Calculated properties

Task: estimate the DFT-r2SCAN result for Na2SnTe3 (Cmc2_1, no. 36).
Answer: calculated energy gap 1.33 eV